First-principles data

When an O atom (bonded to 1 In and 3 Zn; 2.45 Å from the defect) at an O vacancy holding two H (charge +2; as one H on metal and a hydroxyl; the missing O was bonded to 1 In and 3 Zn; nearest metals Zn at 1.7 Å, In at 1.9 Å, Zn at 2.2 Å, Zn at 2.7 Å and In at 3.3 Å) in a-InZnO (In:Zn = 1:2) is calculated with LAK on r2SCAN geometries (remark: such values missed their lab check; a learned potential made the glass), the ¹⁷O C_Q is -2.90 MHz.

We ran r²SCAN on an O atom (bonded to 4 In; 3.67 Å from the defect) at interstitial H (charge -1; as a hydroxyl; nearest metals Ga at 2.5 Å, In at 2.5 Å, In at 2.9 Å, In at 2.9 Å and Ga at 2.9 Å) in a-InGaO (In:Ga = 2:1) (remark: such values missed their lab check; a learned potential made the glass; metals trap two of the electrons, and in HSE06 such forms are almost never as stable as charge +1; includes a lasting rearrangement of the glass) and found that its ¹⁷O C_Q is 2.35 MHz and its EFG asymmetry parameter η is 0.80.

When an O atom (bonded to 2 In and 2 Zn; 3.83 Å from the defect) at interstitial H (charge +1; as a hydroxyl; nearest metals Ga at 2.4 Å, In at 2.6 Å, Zn at 2.9 Å, In at 3.1 Å and In at 3.2 Å) in amorphous In-Ga-Zn-O (In:Ga:Zn = 5:1:6) is calculated with LAK on r2SCAN geometries (remark: such values missed their lab check; a learned potential made the glass), the ¹⁷O C_Q is 2.58 MHz.

We ran LAK on r2SCAN geometries on an O atom (bonded to 3 Ga; to 1 In and 2 Ga without the defect; 1.60 Å from the defect) at interstitial H (charge -1; as a hydroxyl; nearest metals Ga at 2.4 Å, In at 2.7 Å, Ga at 2.8 Å, Ga at 3.0 Å and Ga at 3.0 Å) in amorphous In-Ga-Zn-O (In:Ga:Zn = 3:2:1) (remark: such values missed their lab check; a learned potential made the glass; metals trap two of the electrons, and in HSE06 such forms are almost never as stable as charge +1) and found that its ¹⁷O C_Q is -3.04 MHz.

When an O atom (bonded to 3 Ga; 3.58 Å from the defect) at interstitial H (charge +1; as a hydroxyl; nearest metals Ga at 2.4 Å, Ga at 2.5 Å, Ga at 2.9 Å, In at 3.0 Å and Ga at 3.1 Å) in amorphous In-Ga oxide (In:Ga = 1:5) is calculated with HSE06 on r2SCAN geometries (remark: such values missed their lab check; a learned potential made the glass; includes a lasting rearrangement of the glass), the ¹⁷O C_Q is 4.53 MHz.

We ran r²SCAN on an O atom (bonded to 1 Ga and 2 Zn; 3.65 Å from the defect) at interstitial H (charge -1; as H on metal; nearest metals Zn at 1.7 Å, Ga at 1.8 Å, Ga at 2.7 Å, Zn at 2.8 Å and Zn at 3.0 Å) in a-GaZnO (Ga:Zn = 1:2) (remark: such values missed their lab check; a learned potential made the glass; usually not the lowest form at this charge; includes a lasting rearrangement of the glass) and found that its ¹⁷O C_Q is 5.10 MHz and its EFG asymmetry parameter η is 0.81.

We ran LAK on r2SCAN geometries on an O atom (bonded to 3 In; to 4 In without the defect; 2.35 Å from the defect) at an O vacancy (charge +2; the missing O was bonded to 4 In; nearest metals In at 2.0 Å, In at 2.6 Å, In at 2.6 Å, In at 2.7 Å and In at 3.6 Å) in amorphous In-Ga-Zn-O (In:Ga:Zn = 4:1:1) (remark: such values missed their lab check; a learned potential made the glass; includes a lasting rearrangement of the glass) and found that its ¹⁷O C_Q is 2.60 MHz.

When an O atom (bonded to 1 Ga and 3 Zn at 1.86 to 2.16 Å) in amorphous Ga-Zn oxide (Ga:Zn = 1:5) (defect-free, quenched sample 6) is calculated with r2SCAN with semicore states (remark: such values missed their lab check; a learned potential made the glass), the ¹⁷O C_Q is 2.63 MHz.

We ran r2SCAN with semicore states on an O atom (bonded to 2 In and 1 Ga at 1.82 to 2.13 Å) in amorphous In-Ga-Zn-O (In:Ga:Zn = 10:1:1) (undefected host, quenched structure no. 5) (remark: such values missed their lab check; a learned potential made the glass) and found that its ¹⁷O C_Q is 5.76 MHz.

We ran r2SCAN with semicore states on an O atom (bonded to 3 In at 2.12 to 2.17 Å) in amorphous In2O3 (defect-free, quenched sample 6) (remark: such values missed their lab check; a learned potential made the glass) and found that its ¹⁷O C_Q is 4.90 MHz.

When an O atom (bonded to 1 Ga and 2 Zn at 1.82 to 1.91 Å) in amorphous In-Ga-Zn-O (In:Ga:Zn = 1:1:2) (undefected host, quenched structure no. 8) is calculated with r2SCAN with semicore states (remark: such values missed their lab check; a learned potential made the glass), the ¹⁷O C_Q is 4.42 MHz.

When an O atom (bonded to 2 Ga and 2 Zn; 2.51 Å from the defect) at an O vacancy holding one H (charge -1; as H on metal; the missing O was bonded to 1 In, 1 Ga and 1 Zn; nearest metals Zn at 1.7 Å, Ga at 1.7 Å, In at 2.3 Å, In at 2.8 Å and Zn at 3.2 Å) in amorphous In-Ga-Zn-O (In:Ga:Zn = 2:1:3) is calculated with r²SCAN (remark: such values missed their lab check; a learned potential made the glass; it may ionize in a larger cell; metals trap two of the electrons, and in HSE06 such forms are almost never as stable as charge +1), the ¹⁷O C_Q is 1.36 MHz and the EFG asymmetry parameter η is 0.80.